Si2CGe(100) slab (Pmn21), 6.5-Å-thick slab by DFT (PBE) => calculated energy band gap 0.5 eV
ordered InTe0.5Se0.5 (P3m1), atomically thin sheet, N = 3 layers by HSE06@PBE => calculated energy band gap 1.2 eV
beta-Y2Si2O7 (C2/m) by HSE06@PBE => calculated energy band gap 6.6 eV
AlBN2 (P3m1), (11-20) surface, 7.2 Å film by PBE0@PBE => calculated energy band gap 4.4 eV
Y2O3 (R-3c), (0001) surface, 10.0 Å film by WC => calculated energy band gap 3.1 eV; vs expt.: bulk Y2O3 (Ia-3): band gap 5.6 eV (approximate value)
Ge3SSeTe (P3m1), sheet, 2 layers by rev-vdW-DF2 => calculated energy band gap 0.0 eV
Hf3TaW2N6 (P-6) by DFT (r2SCAN) => calculated energy band gap 0.0 eV
ScVSi2(100) slab (Pmn21), 3.6-Å-thick slab by DFT (PBEsol) => calculated energy band gap 0.0 eV
HfTaB4 (Immm) by DFT (r2SCAN) => calculated energy band gap 0.0 eV
TiGaCl6 (R3), atomically thin sheet, thickness 1 layer by hybrid DFT (HSE06) => calculated energy band gap 2.2 eV
Mo5As4(110) slab (I4/m), 13.5-Å-thick slab by DFT (PBE) => calculated energy band gap 0.0 eV
AlGaN2 (P-4m2) by DFT (PBE) => calculated energy band gap 2.8 eV
Li2HfO3 (C2/m) by HSE06@PBE => calculated energy band gap 5.9 eV
hcp Cu(0001) slab, 14.9-Å-thick slab by revPBE => calculated energy band gap 0.0 eV; vs expt.: bulk Cu (Fm-3m): band gap 0 eV (a metal, no gap)
Fe3Ni2(010) slab (Fmmm), 7.6-Å-thick slab by DFT (PBE) => calculated energy band gap 0.0 eV
MoSTe (R3m) by r²SCAN+D3(BJ) => calculated energy band gap 0.6 eV
argutite (GeO2), (101) surface plane, 4.8-Å-thick slab by HSE06@PBE => calculated energy band gap 5.3 eV; vs expt.: bulk GeO2 (rutile, P42/mnm): band gap 4.68 eV
K2Ag2SiGeO6 (C2) by PBE0@PBE => calculated energy band gap 3.4 eV
lonsdaleite (C), (10-11) surface plane, H-capped slab of thickness 4.8 Å by PBE0@PBE => calculated energy band gap 4.6 eV; vs expt.: bulk C (phase not stated): band gap 5.3 eV
ferroelectric orthorhombic ZrO2(100) slab, 13.1-Å-thick slab by r²SCAN0 => calculated energy band gap 6.2 eV; vs expt.: bulk ZrO2 (phase not stated): band gap 5.8 eV
Mg4ZnCd3Te8 (R3m) by DFT (PBEsol) => calculated energy band gap 1.3 eV
cohenite (Fe3C), (100) surface plane, 12.5-Å-thick slab by DFT (PBE) => calculated energy band gap 0.0 eV; vs expt.: bulk Fe3C (Pnma): band gap 0 eV (a metal, no gap)
LaGaTe3 (P3m1) by hybrid DFT (HSE06) => calculated energy band gap 0.7 eV
In3Al2As5 (R3m), (11-20) surface, 4.2 Å film by DFT (LDA) => calculated energy band gap 1.7 eV